compound  symmetry  method  remark  top optical phonon [cm⁻¹]
BaCaAu2Bi2  P-3m1  r2SCAN  without LO-TO splitting  173